Computed values

Task: estimate the DFT (r2SCAN) result for Nb₂AmCsO₇ in No. 26.
Answer: DOS effective mass m_d* of the conduction band 6.8 m_e, conduction-band effective DOS at 300 K 4.5e+20 cm^-3, ΔE to next CB (same spin) 0.00 eV, spin splitting between the conduction band edges 0.51 eV, hole effective mass m_p* 7.2 m_e and hole density-of-states effective mass 4.7 m_e

Task: estimate the DFT (r2SCAN) result for Pd₈MnMg₂ in No. 12.
Answer: formation energy -0.45 eV per atom

Task: estimate the DFT (r2SCAN) result for Y5Ge3C in P63/mcm.
Answer: Drude plasma frequency 1.89 eV, rms band velocity at the Fermi level 2.09 ×10⁵ m/s, resistivity–mean free path product (ρλ) 31.5 ×10⁻¹⁶ Ω m², lowest plasma frequency ω_p 1.11 eV, largest principal value of ω_p 2.88 eV and best-axis ρλ 14.7 ×10⁻¹⁶ Ω m²

Task: estimate the DFT (r2SCAN) result for Rb3LaAs2O6 in P-3m1.
Answer: non-SOC r2SCAN band gap 4.07 eV

Task: estimate the r2SCAN+rVV10 result for CsRu(NH3)6(ClO4)2Cl2 in R-3.
Answer: DOS effective mass m_d* of the conduction band 20 m_e, conduction-band effective DOS at 300 K 2.2e+21 cm^-3, ΔE to next CB (same spin) 3.23 eV, spin splitting between the conduction band edges 2.95 eV, hole density-of-states effective mass 19 m_e and VB effective density of states at 300 K 2.1e+21 cm^-3

Q: What does DFT (r2SCAN) give for Ti₂ON₂ in No. 1?
A: The Ti–N nearest-neighbor distance is 1.93 angstrom and the Ti–O nearest-neighbor distance is 1.94 angstrom.

Q: What does r2SCAN+rVV10 give for C₂₂H₃₀MnN₁₂O₈ in No. 2?
A: The manganese electric field gradient (V_zz) is 2.80 ×10²¹ V/m², the manganese electric field gradient (EFG) asymmetry parameter is 0.75, the size of the Mn NMR quadrupolar coupling C_Q is 22.4 MHz and the Mn NQR frequency ν_NQR (highest line) is 6.17 MHz.

Task: estimate the DFT (r2SCAN) result for IrRhLaP₂ in No. 129.
Answer: bare Drude plasma energy 3.28 eV, lowest of the three principal unscreened plasma energies 2.29 eV, energy of the lowest-lying plasmon 17.94 eV, total solar absorptance of an opaque surface 50 %, light transmittance τ_v of a 10 nm layer 33 % and hyperbolic bandwidth 0.00 eV